crystal  space group  case  functional  remark  result
LaCu2SnSb  -  (110) surface slab, ~9 Å slab cut parallel to {100} of the tetragonal parent structure, with Au occupying the outermost Cu sites  DFT (PBEsol)  -  mean nearest-neighbor separation 2.687 Å; separation of the outermost nuclei along the surface normal 7.498 Å; nearest-neighbor distance between a substituted site and the rest of the film 2.717 Å
rhombohedral UO2Cl2  R-3m  -  HSE06+D3(BJ)  doubtful  electron band mass 7.36 m₀
monoclinic ordered Mg0.5Cd0.5S0.5Se0.5(010) surface  Pm  18.7 Å thick  DFT-LDA  doubtful: it includes the strain energy of another functional's geometry  surface energy γ 0.5 J/m^2
Sr2CaP4  Fdd2  -  DFT (PBEsol)  -  ΔEf -1.0 eV atom⁻¹
tetragonal BaLa2Zn3  P4/mmm  -  HSE06 hybrid DFT  -  computed band gap Eg 0.0 eV
Cr3Ge  Pm-3n  Sn substituting for Ge, 1 in 8  HSE06 hybrid DFT  -  average DOS within approximately ±0.4 eV of the Fermi level 0.545 states/eV per atom
2H-Si  -  Cd_Si, 1-in-48 replacement  HSE06 hybrid DFT  -  largest on-site spin moment 0.087 μB
BaNiRuGe2  I-4m2  -  r2SCAN meta-GGA  -  average DOS within approximately ±0.4 eV of the Fermi level 0.349 states/eV per atom
cubic BaCu3S3  Pm-3n  S_i[0], 28-site supercell  r2SCAN meta-GGA  -  average DOS within approximately ±0.4 eV of the Fermi level 0.363 states/eV per atom
orthorhombic HfTi5In6  Immm  -  DFT (PBEsol)  -  frequency of the lowest Γ-point optical mode (negative values denote imaginary frequencies) 75.17 cm^-1
monoclinic RuCo2Ni3Al6  P2/m  -  DFT (PBEsol)  -  atomic volume 12 Å3/atom
monoclinic InAu5Sb2  P21/m  -  PET-OMAD-S (machine-learned potential)  -  K0 75 GPa
Ag6InGa8  R-3  neutral Ga vacancy (9-fold site), 30-atom cell, from the pure elements  r2SCAN+D3(BJ)  doubtful  E_form 0.4 eV
monoclinic ordered CdSn0.75Ge0.25As2  C2  -  r2SCAN meta-GGA  -  calculated density 5.546 g cm⁻³; mean nearest-neighbor separation 2.574 Å; unit-cell edge length a 8.641 Å; unit-cell edge length b 11.84 Å; c lattice constant 8.649 Å; β angle of the conventional unit cell 90.00 deg
tetragonal YNbSi  P4/nmm  -  DFT (PBEsol)  -  ΔEf -0.7 eV atom⁻¹
cubic V6MoGe  Pm-3  -  PBEsol+DMFT  -  max. long-lived d moment (PM state) 0.177 μB; largest instantaneous d-electron local moment 1.882 μB; quasi-particle mass in units of the bare band mass 1.244
tetragonal Pt3Al  P4/mbm  W_Pt (site 3 of 3), 1-in-24 replacement  OFR2  doubtful: it includes the strain energy of another functional's geometry  substitution energy 1.3 eV
Ba3AlN3  P63/m  -  DFT (PBEsol)  -  atomic volume 22 Å3/atom
tetragonal Fe2PtNi  I-4m2  -  HSEsol  -  net magnetization 1.9 Bohr magnetons per atom
monoclinic Pb7S3SeTe3  Cm  V_Pb[0] (site 6 of 7), supercell size: 42 atoms, reference: pure elements  DFT-LDA  doubtful: it includes the strain energy of another functional's geometry  E_form 2.4 eV
monoclinic Rb2Cd2SSe2(110) surface  C2/m  4.1 Å thick  HISS  -  computed band gap Eg 3.3 eV
MnB4  -  (010) film, about 11 Å thick, with Ga for the outermost B  r2SCAN meta-GGA  doubtful  average DOS within approximately ±0.2 eV of the Fermi level 0.223 states/eV per atom; spin polarisation in the vicinity of the Fermi level 32.94 %; largest on-site spin moment 0.817 μB
orthorhombic Pt2Cu5Zn  Pbam  Zn_Cu[0] (site 3 of 3), supercell size: 32 atoms, reference: pure elements  r2SCAN meta-GGA  -  E_form -0.6 eV
tetragonal Ti3In(100) surface  I4/mmm  6.0 Å thick  DFT-LDA  doubtful: it includes the strain energy of another functional's geometry  surface energy γ 2.0 J/m^2
trigonal CoCuSn2  P-3m1  -  PET-OMat-S (machine-learned potential)  -  frequency of the lowest Γ-point optical mode (negative values denote imaginary frequencies) 127.7 cm^-1
rhombohedral Sc4RhCo2Zn  R-3m  -  r2SCAN meta-GGA  -  average DOS within approximately ±0.4 eV of the Fermi level 0.585 states/eV per atom; spin polarisation in the vicinity of the Fermi level -2.29 %; largest on-site spin moment 1.358 μB
triclinic MoSi3C4  P1  V_C[0] (site 1 of 4), 32-site supercell  r2SCAN meta-GGA  doubtful: the cells may differ in a second way, such as a distortion that only some of them made, so their differences needn't come from the stated change  largest displacement magnitude among host-lattice atoms 0.335 Å
GaI2  C2/m  Zn substituting for Ga, 1 in 8  SevenNet-0 (machine-learned potential)  doubtful: it includes the strain energy of another functional's geometry  substitution energy 0.2 eV
tetragonal Co4PdAl5(110) surface  P4/mmm  7.9 Å thick  HISS  -  vacuum work function 4.7 eV
trigonal AgCuAl2  P3m1  -  DFT (PBEsol)  -  average DOS within approximately ±0.4 eV of the Fermi level 0.300 states/eV per atom
tetragonal ordered In0.25Ga0.25Al0.5P  I-4  Ge_Al (site 2 of 2), 1-in-10 replacement  PET-OMat-S (machine-learned potential)  -  substitution energy 1.5 eV
LiNbO3-type MgTiO3  R3c  Er substituting for Mg, 1 in 8  r2SCAN meta-GGA  -  net spin magnetization integrated over the cell 2 μB; largest on-site spin moment 2.648 μB